First-principles data

1. phosphonium bromide (space group #129), sheared by +3% between the [100] and [001] axes: rVV10 strain energy 0.549 meV atom⁻¹, stress in shear 0.455 GPa
2. L12 CrPd3, sheared by +4.5% between the [110] and [001] axes: r²SCAN (remark: not the ground state) mean nearest-neighbour (NN) spacing 2.708 angstrom, minimum first-shell distance around Cr 2.708 angstrom, maximum distance from Cr to its first-shell neighbors 2.796 angstrom
3. Ga7NP3Sb3 (space group #160): PET-OMat-S (machine-learned potential) enthalpy of formation -0.1 eV atom⁻¹
4. IrAgSn4 intermetallic (space group #123): SCAN (remark: doubtful: it includes the strain energy of another functional's geometry) enthalpy of formation -0.1 eV atom⁻¹
5. AsIn4N2P (space group #160): r²SCAN (remark: without LO-TO splitting) highest-frequency Γ mode without LO–TO splitting 529 1/cm
6. PdAg3 (space group Pm-3m): HISS average Fermi velocity 11.77 10⁵ m/s
7. Br6Li2RbSb (space group #148): r²SCAN low-frequency dielectric constant 11
8. Zn4SeTe3 (space group P3m1): GW (G0W0 from HSE06) calculated band gap 2.0 eV
9. ordered Ga0.5Al0.5N (space group #156), P = 12 GPa: PBEsol (remark: without LO-TO splitting) highest-frequency Γ mode without LO–TO splitting 750 1/cm
10. NiAg4Al5 intermetallic (space group #123): r²SCAN mass per unit volume 6.722 g/cm³, mean nearest-neighbour (NN) spacing 2.725 angstrom, unit-cell edge length a 2.882 angstrom, c lattice constant 18.59 angstrom, average distance from the Ag site to its first coordination shell 2.918 angstrom
11. SSe5Te2W4 (space group #8): rVV10 (remark: doubtful) directional harmonic mean hole mass ⟨1/m_h*⟩⁻¹ 0.653 mₑ
12. LaPt3Cu2 (space group P6/mmm), on the lattice of LaNi3Cu2: optB88-vdW density of states within about 0.2 eV of the Fermi energy 0.460 states/eV per atom
13. AgAl7 (space group C2/m), on the lattice of CuAl7: r²SCAN bulk resistivity at room temperature 5 μΩ cm
14. Al2PAs (space group R-3m): AM05 (remark: doubtful: it includes the strain energy of another functional's geometry) enthalpy of formation -0.2 eV atom⁻¹
15. zirconium palladium oxide (ZrPd2O6) (space group #162), +0.5% strain applied along the [1-100] axis: PBEsol (remark: doubtful) low-frequency dielectric constant 23
16. Ga3P2Sb (space group #8): SevenNet-0 (machine-learned potential) enthalpy of formation -0.3 eV atom⁻¹